Computed values

With GFN1-xTB (tight binding), we obtain for GaAlAs2 (space group P3m1, #156) a cell volume per atom of 22.8 Å³/atom.